ordered Mg0.75Zn0.25Se [P-43m, cubic] was studied in DD-r2SCANH with spin-orbit coupling, where its difference between the lowest direct and fundamental band gaps (E_dir − Eg) in DD-r2SCANH equals 0.00 eV. Within G0W0 with spin-orbit coupling, lead cyanamide (PbCN2) [Pnma, orthorhombic] is found to have a theoretical energy gap of 2.8 eV. Within HSE06, Mg3TiO2(BO3)2 [P2_1/m, monoclinic] is found to have a theoretical energy gap of 1.5 eV. KAg2Te2 (100) [P2_1/m, monoclinic] was studied in r2SCAN+rVV10, where its surface energy per unit area equals 0.4 J/m^2.